{"formula": "GaAl3N4", "sg": "Pm", "case": "Si substituting for Al (site 1 of 3), 1 in 12", "xc": "DFT (PBEsol)", "substitutional energy [eV]": 2.64}
{"formula": "GeSe2", "sg": "Fdd2", "case": "Sb-for-Ge substitution (SbGe) (site 1 of 2), dopant: Sb, 8.33%", "xc": "DFT (PBE)", "unit cell dimension a [Å]": 11.80, "lattice parameter b [Å]": 24.54, "c-axis length [Å]": 8.511, "mean dopant–neighbour distance over the 4 closest atoms [Å]": 2.702, "ΔV/V (per-atom volumes) [%]": 0.467}